Calculated properties

Task: estimate the PBEsol result for zinc-blende ZnO (+2% uniaxial strain along [001]).
Answer: crystal density 5.723 g/cm^3, average nearest-neighbour interatomic distance 1.972 Å, minimum first-shell distance around Zn 1.972 Å, longest Zn bond length in the first coordination shell 1.972 Å and average transverse strain -0.872 %
Experimentally, unstrained ZnO (hexagonal (6mm), P63mc) has a density of 5.68 g/cm³ (single crystal).